First-principles data

## CrAs2 (chromium diarsenide) (Cmc2_1, orthorhombic), (010) surface plane, 17.0-Å-thick slab
BLYP+U results
remark: doubtful: it includes the strain energy of another functional's geometry
surface energy per unit area: 0.20 J/m2

## TaTi3C4 (Cmmm, orthorhombic), neutral vacancy on the C sublattice (next to 2 Ta and 4 Ti), 32-atom simulation cell, with respect to the elemental phases
HSE06 hybrid DFT results
remark: doubtful: it includes the strain energy of another functional's geometry
formation energy E_f: 0.93 eV

## CsRbY2Se4 (P-6m2, hexagonal), (11-20) surface plane, 10.4-Å-thick slab
mBEEF results
ionization potential: 4.40 eV

## ZrSn3S4Se4 (C2/m, monoclinic), Sb incorporated on the S sublattice (next to 3 Sn), 1-in-8 replacement
r2SCAN meta-GGA results
energy of substitution: 1.10 eV

## Mg3Pd2In (P4/mmm), (110) surface, 4.4 Å film
HISS results
average DOS within approximately ±0.2 eV of the Fermi level: 0.526 states/eV per atom

## Ba3FeNb2O9 (P-3m1, trigonal)
HSE06 hybrid DFT results
largest on-site spin moment: 3.637 μ_B

## Zr3S4Te2 (P3m1, trigonal), neutral vacancy on the S sublattice (site 2 of 4), calculated in a cell of 36 atoms
DFT-LDA results
average DOS within approximately ±0.4 eV of the Fermi level: 0.358 states/eV per atom

## orthorhombic ruthenium diboride, (100) surface plane, 18.5-Å-thick slab
r2SCAN+SOC results
work function Φ: 5.03 eV

## Ag2CuInS4 (I-4, tetragonal), (100) surface plane, 14.0-Å-thick slab
r2SCAN meta-GGA results
average nearest-neighbor distance: 2.313 Å
height difference between the highest and lowest nuclei in the film: 14.72 Å
minimum distance between any two atoms: 2.073 Å

## TaSn2PtSe8 (P3m1, trigonal), Ga incorporated on the Sn sublattice (site 2 of 2), doped with 12.5% gallium
MS1 results
average DOS within approximately ±0.4 eV of the Fermi level: 0.289 states/eV per atom

## Al3P2Sb (P3m1, trigonal), S incorporated on the P sublattice (site 1 of 2), 1-in-18 replacement
r2SCAN meta-GGA results
unit-cell parameter a: 4.032 Å
lattice constant c: 9.900 Å
mean distance between the dopant and its 4 nearest neighbours: 2.497 Å
volume change per atom: -0.233 %

## ordered PbSe0.75Te0.25 (P4/mmm, tetragonal), (110) surface plane, 9.3-Å-thick slab
PET-MAD-S 1.6 (machine-learned potential) results
surface energy per unit area: 0.28 J/m2

## Hf3TiS5Se3 (Cm), Br substituting for Se (next to 2 Hf and 1 Ti), 1 in 9
HSE06+D3(BJ) results
calculated widest gap in the density of states around E_F: 1.165 eV
calculated electronic gap between occupied and empty levels: 0.000 eV

## germanium-III, (100) surface plane, film thickness: 14.8 Å, termination: H
rMS-RPBEl results
conduction band minimum below the vacuum level: 3.72 eV

## Ca2Pt3Zn (R-3m, rhombohedral), neutral H interstitial, calculated in a cell of 24 atoms
r2SCAN+SOC results
average DOS within approximately ±0.4 eV of the Fermi level: 0.336 states/eV per atom

## Pb6S5Se (P-3m1, trigonal), Te incorporated on the S sublattice (site 2 of 3), 1-in-15 replacement
HSE06 hybrid DFT results
calculated widest gap in the density of states around E_F: 0.873 eV
calculated electronic gap between occupied and empty levels: 0.873 eV

## Zr2Al3 (Fdd2, orthorhombic), (100) surface plane, 7.2-Å-thick slab
N12 results
work function Φ: 3.64 eV

## FeCo2 (C2/m), (001) surface, 7.9 Å film
DFT (PBEsol) results
work function Φ: 4.39 eV

## Nb4W3C3N4 (P3m1, trigonal), As incorporated on the N sublattice (site 4 of 4), doped with 8.33% arsenic
HSEsol results
average DOS within approximately ±0.4 eV of the Fermi level: 0.149 states/eV per atom

## IrPdNi2Si2 (P4mm, tetragonal), Ge incorporated on the Si sublattice (next to 1 Ir, 4 Ni and 4 Pd), 1-in-8 replacement
PET-OMAD-S (machine-learned potential) results
energy of substitution: 0.80 eV

## β-elemental mercury, neutral interstitial Hg, calculated in a cell of 32 atoms
DFT (PBEsol) results
remark: doubtful
average DOS within approximately ±0.4 eV of the Fermi level: 0.244 states/eV per atom

## Y2Si2O7 (yttrium pyrosilicate) (P2_1/m, monoclinic), Sb incorporated on the Si sublattice (site 1 of 2), 1-in-8 replacement
r2SCAN+rVV10 results
total spin magnetic moment of the cell: 1 μ_B
largest on-site spin moment: 0.177 μ_B

## ordered ZnS0.25Te0.75 (I-42m, tetragonal), (100) surface plane, 8.8-Å-thick slab
PBEsol+D3 results
calculated band gap: 0.88 eV

## Y2IrNi (Fm-3m, cubic), (110) surface plane, 4.8-Å-thick slab
DFT (PBEsol) results
average DOS within approximately ±0.2 eV of the Fermi level: 0.635 states/eV per atom